Computed values

the La3RuIn (10-10) surface [P63/mmc] (19.5 Å film) was studied in DFT-PBEsol, where its work function equals 3.01 eV.
the theta-CuGa2 (001) surface (5.8 Å film) was studied in r2SCAN+D3(BJ), where its work function equals 4.53 eV.
The (11-20) surface of Mo3Ru2Ni [P-6m2] (5.4 Å film) was studied in DFT-r2SCAN, where its work function equals 4.32 eV.
the AgSn4 (101) surface [P4/nbm] (4.4 Å film) was studied in DFT (LDA), where its work function equals 4.43 eV.
Within GAM, the Ti2VMo2 (0001) surface [R-3m] (18.0 Å film) is found to have a work function of 3.35 eV.
Within r2SCAN+D4, a 2D sheet of GaAl3N3Sb (remark: doubtful) is found to have a work function of 4.64 eV.
the SrRuSb2 (100) surface [P4/nmm] (6.5 Å film) was studied in DFT-r2SCAN, where its work function equals 3.52 eV.
Within r2SCAN+rVV10, the Hf3NbC2Si2 (11-20) surface [P3m1] (8.0 Å film) is found to have a work function of 3.58 eV.
the PdAgF4 (100) surface [C2/m] (3.6 Å film) was studied in DFT-HSE06 (remark: doubtful), where its work function equals 6.78 eV.
the Ir8Cu (100) surface [I4/mmm] (12.1 Å film) was studied in HISS, where its work function equals 4.59 eV.
the LaCoZn (10-10) surface [P-62m] (18.2 Å film) was studied in r2SCAN+rVV10, where its work function equals 2.75 eV.
the Mg4Pt3 (0001) surface [R-3m] (14.1 Å film) was studied in DFT-HSE06, where its work function equals 3.31 eV.
Within DFT (LDA), the (110) surface of Ti2MoNi [P4/mmm] (6.6 Å film) is found to have a work function of 4.58 eV.
the BaCuSi (11-20) surface [P-6m2] (12.3 Å film) was studied in DFT-r2SCAN, where its work function equals 2.89 eV.
The (100) surface of IrO2 [P42/mnm] (9.0 Å film) was studied in DFT (LDA) (remark: doubtful: the cells may differ in a second way, such as a distortion that only some of them made, so their differences needn't come from the stated change), where its work function equals 6.63 eV.
The (001) surface of TaW2Mo8 [C2/m] (11.9 Å film) was studied in r2SCAN+SOC, where its work function equals 3.98 eV.